Computed values

Task: estimate the r2SCAN with HSE06 band edges result for the CdTe(110)/ErSi interface (remark: this method failed a lab check: a barrier's change between two contacts on one III–V crystal; this method failed a lab check: a barrier's change between two nitrides or other such compounds on Si or Ge; 4f levels left out).
Answer: electron barrier -0.16 eV and hole barrier 1.40 eV

Q: What does r2SCAN+rVV10 with HSE06 band edges give for an Ag(001) coating on TeO<sub>2</sub>(101)?
A: The electron barrier is 1.32 eV.